LAK + Boltzmann transport with a constant relaxation time gives LiSnS2 [R-3m] (DFT-r2SCAN optimised crystal structure) (remark: the same calculation in r2SCAN missed its lab check on Hall coefficients for a constant mean free path; the lattice has imaginary phonons at 295 K in one or more functionals; the mean Hall coefficient's sign depends on the scattering that is assumed) an ordinary low-field Hall coefficient RH for B ∥ a at 295 K (negative for electrons) of 1.21 ×10⁻¹⁰ m³/C, a RH (ordinary, B → 0, B ∥ c, T = 295 K, negative if electron-like) of -3.25 ×10⁻¹⁰ m³/C and an ordinary Hall effect (OHE) coefficient averaged over orientations at 295 K (weak field, negative for electrons) of -0.276 ×10⁻¹⁰ m³/C.
rev-vdW-DF2 gives the formation of SiHOCH(CH3)2* and an adsorbed hydrogen atom from SiH2OCH(CH3)2* on silicon-terminated C49-type TiSi2(021) (Miller indices for a < c < b) a d(Si–H) at the transition state for the bond being cleaved of 2.23 Å, a magnitude of the TS imaginary frequency with the slab atoms held fixed of 64 cm^-1, a net Bader charge of the adsorbate at the transition state of -0.52 e and an E_ZPE(TS) − E_ZPE(IS) of -0.07 eV.
HSE06 on r2SCAN geometries gives an O atom (bonded to 3 In; 3.41 Å from the defect) at an O vacancy (charge +2; the missing O was bonded to 4 In; nearest metals In at 2.1 Å, In at 2.4 Å, In at 2.6 Å, In at 2.6 Å and Zn at 3.4 Å) in amorphous In-Ga-Zn oxide (In:Ga:Zn = 10:1:1) (remark: such values missed their lab check; a learned potential made the glass) an electric quadrupole coupling constant C_Q of the O-17 nucleus of 7.15 MHz.
DD-r2SCAN predicts that an O_i center in monoclinic HfO2 [P21/c] (M_tot = 0 μ_B at q = 0, M_tot = 1 μ_B at q = -1) (remark: a lower electronic state was found; one charge is never the lowest (negative U); such values missed their lab check) has a vertical photoionisation energy for electron release from charge state -1 of 6.41 eV.
B2GP-PLYP-D3(BJ)//ωB97X-D3(BJ) predicts that the gas-phase DEA pathway of TaCl5(CO) with TaCl5⁻ as the ionic fragment and CO as the neutral fragment (remark: not checked against measurements) has an Eth (thermochemical, 0 K) of -2.01 eV.
scalar-relativistic r2SCAN gives an isolated Rb⁰–Sn⁰ atom pair (lowest electronic state identified) a HOMO eigenvalue at an interatomic distance of 0.3 Å of -3.47 eV, a HOMO eigenvalue at an interatomic distance of 0.35 Å of -3.50 eV, a HOMO eigenvalue at an interatomic distance of 0.4 Å of -2.95 eV, a HOMO eigenvalue at an interatomic distance of 0.45 Å of -4.15 eV, a HOMO eigenvalue at an interatomic distance of 0.5 Å of -3.84 eV and a HOMO eigenvalue at an interatomic distance of 0.6 Å of -3.42 eV.
r2SCAN+rVV10 gives Hf(NEtMe)4 adsorbed on Si0.5Ge0.5(100)-(2×1), with one H on each dimer atom (molecular adsorption, coverage 0.41 nm⁻²) (remark: one random arrangement of the alloy) a net QTAIM charge of the adsorbate of -0.01 e and a shift in the local vacuum level above the surface upon adsorption of -0.13 eV.
PBE0-D3(BJ) on r2SCAN+rVV10 geometries predicts that the reaction Si-N + HBr → Si-Br + H-N of one molecule with one Si-N bond in amorphous Si36N22C28H54 (SiCN:H, [H] = 39 at.%) (at an individual 1.76 Å Si–N linkage chosen for a low-lying transition state, target Si bearing 1 H, 1 N and 2 C, departing N shared by 3 Si at 112° and 128° to that linkage) (remark: the glass is a bond-switching model; a higher saddle may lie on the way) has a calculated transition-state band gap at Γ of 5.18 eV.
LAK on r2SCAN geometries predicts that a Ga atom (bonded to 4 O; 3.20 Å from the defect) at interstitial H (charge -1; as H on metal; nearest metals Zn at 1.7 Å, In at 2.0 Å, Zn at 2.4 Å, Ga at 3.2 Å and In at 3.2 Å) in amorphous In-Ga-Zn oxide (In:Ga:Zn = 4:2:3) (remark: such values missed their lab check; a learned potential made the glass; usually not the lowest form at this charge) has a ⁷¹Ga C_Q of 16.5 MHz.
PBEsol on rescaled r2SCAN geometries predicts that an unsupported 3.11-nm-thick nanosheet with (111) faces, made of Ir [Fm-3m] (14-monolayer film, J ∥ [1-21], 300 K) (remark: not checked against measurements) has a width-normalised ballistic conductance for a chemical potential shift of -0.2 eV of 68.5 G₀/nm, a width-normalised ballistic conductance for a chemical potential shift of -0.1 eV of 68.3 G₀/nm, a width-normalised ballistic conductance for a chemical potential shift of +0.1 eV of 67.7 G₀/nm and a width-normalised ballistic conductance for a chemical potential shift of +0.2 eV of 66.3 G₀/nm.
harmonic transition-state theory on optB88-vdW//rev-vdW-DF2 predicts that the reaction Al(EtCp)Cl* → Al(EtCp)* + Cl* on Al/Co-terminated CoAl(110) (remark: the same calculation in rev-vdW-DF2 missed its lab check on barriers; the barrier may be too low, as DFT didn't follow the whole path) has a base-10 logarithm of the forward reaction rate constant in s⁻¹ at 200 °C of 2.6, a base-10 logarithm of the forward reaction rate constant in s⁻¹ at 300 °C of 4.3, a base-10 logarithm of the forward reaction rate constant in s⁻¹ at 400 °C of 5.5 and a log10 of the reverse rate constant in s⁻¹ at 300 °C, per site at unit coverages of 4.9.
r2SCAN + T-matrix and Boltzmann transport gives an Au_Si center in 3C-SiC [F-43m] (neutral charge state, spin moment 3 μB, defect density 1×10²⁰ cm⁻³) (remark: this method missed its lab check; leaves out scattering by the defect's spin or reorientation) a LTC at 300 K with the defect modelled solely by its mass difference ΔM of 173 W/(m K) and a lattice thermal conductivity at 300 K with defect scattering from force-constant changes only of 308 W/(m K).